r²SCAN+rVV10 predicts that the UP2S7(1 1 1) surface (Fddd) (half a layer of S termination above half a layer of S and S) has a computed band gap at the surface of 0.69 eV.

r²SCAN+U gives the (110) surface of NiSb2O4 (P42/mbc) (ending in O over Sb and O) a computed band gap at the surface of 2.01 eV.